OFR2 predicts that LuTi2Al4 (I4/mmm, #139) has a formation energy per atom of -0.43 eV atom⁻¹.